Simulation summary

InGaZnO₄ (amorphous), O atom (bonded to 2 Ga and 1 Zn; 3.29 Å from the defect) at an O vacancy (charge 0; the missing O was bonded to 2 Ga and 1 Zn; nearest metals Ga at 2.3 Å, Zn at 2.7 Å, Ga at 3.1 Å, Ga at 3.2 Å and Zn at 3.5 Å) by HSE06 on r2SCAN geometries (remark: such values missed their lab check; a learned potential made the glass; includes a lasting rearrangement of the glass) -> quadrupole coupling C_Q of ¹⁷O 6.06 MHz